First-principles data

Tl3In2O5(OH)5 (Pmn21), (510) surface plane by r²SCAN+rVV10 -> surface energy σ 0.98 J/m2
YFe (Pnma), (101) surface plane, no spin by PBEsol -> surface energy σ 1.37 J/m2